Formula & Space group & System & Functional & Result \\
\hline
Au5 Ta1 & - & (10-10)-cut slab, film thickness ca. 13 Å, Miller–Bravais indices {11-20} in the hexagonal parent, Hg substitution at the outermost Au positions & GGA-PBEsol & mean NN distance 2.794 Å; thickness excluding van der Waals radii 11.96 Å; distance from a substituted site to the nearest host atom in the film 2.792 Å \\
(010) Al1 La2 Si1 surface & Amm2 & d_slab = 11.2 Å & r²SCAN & mean NN distance 2.852 Å; film thickness (nucleus to nucleus) 9.123 Å; separation of the closest pair of atoms 2.510 Å \\